Computed values

formula, symmetry, method, result
hexagonal EuZrSi₃O₉, P6̄c2, r2SCAN, ⟨V_Bader⟩(Eu) 21.1 Å^3; ⟨V_Bader⟩(Zr) 10.1 Å^3; ⟨V_Bader⟩(Si) 2.8 Å^3; ⟨V_Bader⟩(O) 16.5 Å^3
monoclinic (C₃H₆O)(Br₂), C2/c, r2SCAN+rVV10, ⟨V_Bader⟩(C) 9.0 Å^3; ⟨V_Bader⟩(H) 6.7 Å^3; ⟨V_Bader⟩(O) 15.9 Å^3; ⟨V_Bader⟩(Br) 34.7 Å^3
monoclinic Zr₃O₃N₂, Cm, r2SCAN, ⟨V_Bader⟩(Zr) 10.9 Å^3; ⟨V_Bader⟩(O) 16.3 Å^3; ⟨V_Bader⟩(N) 16.4 Å^3
orthorhombic SrAg₂TiS₄, I222, r2SCAN, ⟨V_Bader⟩(Ag) 20.5 Å^3; ⟨V_Bader⟩(Sr) 19.9 Å^3; ⟨V_Bader⟩(Ti) 10.0 Å^3; ⟨V_Bader⟩(S) 28.0 Å^3